DD-r2SCAN gives the Cl_O–Fe_Ga complex in beta-Ga2O3 (space group No. 12) (most stable configuration of each charge state) (remark: not checked against measurements) a relaxation volume ΔV_rel of the +1 charge state, Fermi energy at the valence band edge of 11.3 Å³ and a ΔV_rel (q = +1, E_F = E_C) of 18.5 Å³.
r2SCAN predicts that a Zn atom (with a share of the trapped electrons; neighbours O at 1.96, 1.99 and 2.07 Å; nearest metal Zn at 2.43 Å; 3.03 Å from the defect) at interstitial H (charge -1; as a hydroxyl; nearest metals Zn at 2.2 Å, Zn at 2.4 Å, Zn at 2.4 Å, Zn at 2.4 Å and Zn at 2.8 Å) in amorphous oxide of Ga and Zn in the atomic ratio 1:5 (remark: a learned potential made the glass; it may ionize in a larger cell; metals trap two of the electrons, and in HSE06 such forms are almost never as stable as charge +1; includes a lasting rearrangement of the glass) has a s-electron gain inside the atomic sphere vs. the same atom with no defect of 0.08.
r2SCAN+rVV10 gives the band of the C-H stretch of CH3 bonded to N (the lower in wavenumber of 2 such; 3 modes per cell) at the reacting site after the step N-H* + Hf(NMe2)4 → N-Hf(NMe2)3* + HNMe2 on β-Si3N4(10-10) with 4.5 NH2 and 4.5 NH per nm² (1.3 nm² cell) (remark: such values missed their lab check in r2SCAN+rVV10; the product may have lower forms) a lower end of the band's harmonic frequency range of 2872 cm-1 and an ω_harm (highest mode of the band) of 2920 cm-1.
r2SCAN+rVV10//rev-vdW-DF2 predicts that the reaction Rh(acac)3* → Rh(CH3C(O)CHC(CH2)O)(acac)2* + H* on Rh(211) precovered with 0.6 CH3 per nm² (1.78 nm² cell, acac: acetylacetonate) (remark: the same calculation in rev-vdW-DF2 missed its lab check on clean surfaces' barriers; any barrier to entering the layer is left out; the slab's lower magnetic state isn't used) has a transition-state energy relative to the gas-phase reactant of -3.24 eV.
r2SCAN ΔSCF on r2SCAN+rVV10 geometries predicts that an N atom (in C6H18HfN3; bonded to 2 C and Hf, and to Ti of the surface; one of 2 alike) of reacted Hf(NMe2)4 (split into C6H18HfN3 (on O and Ti) and C2H6N (on Ti)) on bare (110) surface of rutile TiO2 (surface concentration Γ = 0.87 nm⁻²) (remark: not checked against measurements; other products may be lower) has a N 1s ΔBE (ref.: N bound to 2 C and 1 Hf in gaseous Hf[N(CH3)2]4) of 0.95 eV, a ΔBE_initial(N 1s) relative to N bound to 2 C and Hf in gas-phase TDMAHf of 2.43 eV and a N 1s binding-energy shift due to final-state effects, relative to nitrogen bonded to 2 C and Hf in gaseous tetrakis(dimethylamido)hafnium of -1.48 eV.
r2SCAN+rVV10 predicts that an α-In2Se3-type monolayer of AlGaSSe2 (Se-Al-S-Ga-Se from the bottom) (relaxed from a polar start, fourfold metal below and sixfold above) (remark: the polar form has no barrier to reversal; another form is lower than the polar one) has a lattice parameter of 3.729 angstrom.
r2SCAN on HSE06 geometries gives the Ga_Si–Ge_Si complex in alpha-quartz SiO2 (charge 0, spin 1/2, about C1 symmetry, nucleus: Si with 4 O at 1.60 to 1.62 Å, 3.62 Å from the atom with the most spin) (remark: HSE06, which gave the structure, may spread the hole too far) a Voronoi spin population of the atom of -0.001 electrons.
rev-vdW-DF2 predicts that the reaction SiH4* + Cl* → SiH3* + HCl* on Ru/Si-terminated CsCl-type RuSi(110) precovered with 7.2 Cl per nm² (slab cell with a surface area of 0.97 nm²) (remark: the surface itself rearranges; the layer rearranges into a higher form than its reference, and a lower one may exist) has a transition-state Si–H bond length for the bond being broken of 2.20 angstrom, a H···Cl distance in the TS geometry (bond making) of 1.51 angstrom, a TS imaginary mode frequency with a frozen slab (absolute value) of 456 cm-1, a net Bader charge on the adsorbate in the activated complex of 0.11 e and a change in forward activation energy on including zero-point energy of -0.11 eV.
DD-PBE0 on HSE06 geometries predicts that the Cd_Ga–Zn_Ga complex in GaN (gallium nitride) (charge 0, spin 1, about C1 symmetry, nucleus: Ga with 4 N at 1.93 to 1.95 Å, 4.8 Å from the atom with the most spin) has a ⁶⁹Ga quadrupole coupling constant of 13.1 MHz and a Voronoi spin population of the atom of -0.004 electrons.
PW6B95-D3(BJ)//ωB97X-D3(BJ) predicts that the reactant complex of the gas-phase oxidative addition RhH(CO)3 + CH3CH2I → RhH(C2H5)I(CO)3 (singlet) (remark: not checked against measurements) has an enthalpy relative to the separated reactants at 298 K of -24.9 kJ mol⁻¹.
r2SCAN+rVV10 gives O/4H-SiC(11-20) at 14.9 O per nm², starting from the bare surface (1.07 nm² slab cell) (remark: a lower structure may exist; a rebuilt layer, which a real surface needn't reach) a mean net atomic charge (Bader) before modification, surface C that gains 1 added O neighbors of -2.78 e and a mean net atomic charge (Bader) after modification, surface C with 1 added O neighbors of 0.59 e.
LAK on r2SCAN geometries gives an In atom (bonded to 6 O; 3.16 Å from the defect) at an O vacancy holding two H (charge 0; as two H on metals; the missing O was bonded to 2 In and 2 Ga; nearest metals Ga at 1.6 Å, Ga at 1.9 Å, In at 2.9 Å, In at 3.4 Å and In at 3.5 Å) in a-In–Ga–Zn–O with cation ratio In:Ga:Zn = 3:2:1 (remark: such values missed their lab check, which had only other elements; a learned potential made the glass; includes a lasting rearrangement of the glass) an indium-115 quadrupolar coupling C_Q of -134 MHz.